Calculated properties

Within DFT-PBEsol, Ba2BiO6Os (R-3) (+1.5% [1-100] uniaxial strain, lateral dimensions fixed) (remark: not the ground state) is found to have a maximum spin magnetic moment on a single atom of 1.505 μ_B, an energy relative to the unstrained structure of 1.974 meV/atom and a σ (uniaxial, tension positive) of 2.830 GPa.
NaCuGa2O4 (P-6m2) was studied in hybrid DFT (HSE06), where its V/N equals 11.6 Å³/atom.
Within DFT-PBEsol, BeHg3TeS3 (R3m) (remark: without LO-TO splitting) is found to have a highest optical phonon frequency at Γ of 505 cm-1.
CoRh4 (I4/m) was studied in hybrid DFT (HSE06), where its V/N equals 13.5 Å³/atom.
In2K2PbSn (P4mm) was studied in DFT (LDA), where its theoretical Eg equals 0.00 eV.
Within Tersoff (force field), zinc-blende GeSi (F-43m) ((110) biaxial strain, ε = +1%) is found to have a V/N of 21.6 Å³/atom.
Within DFT (r2SCAN), Cd4Hg2SeTe5 (P3m1) is found to have a density of 6.336 g/cc, an average nearest-neighbor distance of 2.797 angstrom, a lattice parameter a of 4.596 angstrom, a lattice constant c of 22.46 angstrom and a Hg-site bond length averaged over the 4 nearest neighbours of 2.813 angstrom.
Within hybrid DFT (HSE06), Cd2HgS2Te (Imm2) (+1.5% biaxial strain in the (010) plane) is found to have a lattice parameter a of 4.399 angstrom, a b lattice parameter of 12.80 angstrom, a lattice constant c of 6.182 angstrom, a density of 5.886 g/cc, an average nearest-neighbor distance of 2.611 angstrom and a shortest bond length from Hg to its first coordination sphere of 2.591 angstrom.
Within r2SCAN+D3(BJ), Cu2GeHgS3Te (Cm) is found to have an enthalpy of formation of -0.33 eV per atom.
Within DFT-PBEsol, B2 VRu (Pm-3m) is found to have an enthalpy of formation of -0.22 eV per atom.
Within hybrid DFT (HSE06), AlCdSbTe (R3m) (lattice fixed to that of ZnAlSbTe) is found to have a theoretical Eg of 2.15 eV.
ZrV4W (F-43m) (at 3 GPa) was studied in r2SCAN+rVV10, where its theoretical Eg equals 0.00 eV.
AuInZr (P63mc) was studied in DFT-PBEsol, where its elastic constant C33 equals 127.5 GPa, its elastic constant C44 equals 59.56 GPa, its free-carrier plasma energy averaged over all directions equals 2.336 eV, its intraband plasma energy for polarisation parallel to the basal plane equals 2.458 eV, its Drude ħω_p (c-axis component) equals 2.070 eV and its product of resistivity and electron mean free path, averaged over directions equals 35.86 10⁻¹⁶ Ω m².
Within rev-vdW-DF2, Pt2SSe (Fmmm) is found to have a theoretical Eg of 0.00 eV.
Within SevenNet-l3i5 (machine-learned potential), HfTi4Zr (Immm) is found to have a V/N of 19.3 Å³/atom.
HgKLiSe2 (I-4m2) was studied in PET-OMAD-S (machine-learned potential) (remark: without LO-TO splitting), where its highest optical phonon frequency at Γ equals 291 cm-1.
Within PET-OMat-S (machine-learned potential), AlMn3Zn2 (Cmmm) is found to have a B0 of 100 GPa.
AgF6Na (R-3) (ε_[1-100] = +2%, uniaxial) was studied in GW (G₀W₀@HSE06), where its theoretical smallest valence-to-conduction band gap at the same k-point equals 6.081 eV.
Within WC, B2NP (Pmc21) (remark: doubtful) is found to have a conduction-band effective mass of 0.38 mₑ.
BSn (R3m) was studied in hybrid DFT (HSE06), where its V/N equals 16.4 Å³/atom.
BeCaGe (F-43m) was studied in DFT (r2SCAN), where its hole effective mass (harmonic mean over directions) equals 0.360 mₑ.
FI2Y (P63/mmc) was studied in vdW-DF3-opt1, where its hole effective mass (harmonic mean over directions) equals 0.624 mₑ, its G_VRH equals 15.31 GPa, its polycrystalline Young's modulus (Hill) equals 39.15 GPa, its elastic constant C11 equals 87.74 GPa and its elastic constant C12 equals 35.93 GPa.
Within r2SCAN0, orthorhombic Se2Si (Ibam) (P = 2 GPa) is found to have a theoretical smallest valence-to-conduction band gap at the same k-point of 3.672 eV.
Within TM, TaTi2Zr (Fm-3m) is found to have an enthalpy of formation of 0.14 eV per atom.
Mo3Al2 (P4/mbm) was studied in PET-MAD-S 1.6 (machine-learned potential), where its V/N equals 15.2 Å³/atom.
Within hybrid DFT (HSE06), full-Heusler HfInPd2 is found to have a DOS within ~0.2 eV of EF of 0.458 states/eV per atom, an average electron speed at the Fermi level of 5.721 10⁵ m/s, a G_VRH of 44.24 GPa, a polycrystalline Young's modulus (Hill) of 121.2 GPa, an elastic constant C11 of 183.2 GPa and an elastic constant C12 of 140.9 GPa.
Na6AgAuO2 (P-6m2) was studied in WC (remark: doubtful: it includes the strain energy of another functional's geometry), where its enthalpy of formation equals -0.56 eV per atom.
RhZn2In (I-4m2) was studied in DFT-PBEsol, where its DOS within ~0.2 eV of EF equals 0.310 states/eV per atom, its average electron speed at the Fermi level equals 6.737 10⁵ m/s, its G_VRH equals 53.10 GPa, its polycrystalline Young's modulus (Hill) equals 141.1 GPa, its elastic constant C11 equals 179.1 GPa and its elastic constant C12 equals 142.3 GPa.
Within TM, BPt (Pnma) (lattice fixed to that of NiB) is found to have a DOS within ~0.2 eV of EF of 0.239 states/eV per atom.
Al2Na2OSe3 (C2) was studied in hybrid DFT (HSE06), where its B0 equals 35 GPa.
Within DFT (r2SCAN), Ti3Nb2Pd (P4/mmm) is found to have a V/N of 16.7 Å³/atom.
Li3PSe3Te (Cm) was studied in MVS, where its conduction-band effective mass equals 1.12 mₑ.